Compound & Case & Theory & Remark & Common logarithm of the rate constant of the back reaction in s⁻¹ per site, at 300 °C and unit coverages \\
\hline
reaction Rh(EtCp)(cod)* + H* → Rh(cod)* + EtCpH* on Rh(211) & EtCpH: 1-ethylcyclopentadiene, cod: 1,5-cyclooctadiene & harmonic transition-state theory on optB88-vdW//rev-vdW-DF2 & the same calculation in rev-vdW-DF2 missed its lab check on barriers; the saddle is only one stage's, and another may be higher; a lower path, on which other bonds change too, may exist; the barrier may be far too high, as the path may not begin at the reactant's lowest pose; DFT didn't follow the whole path & -9.1 \\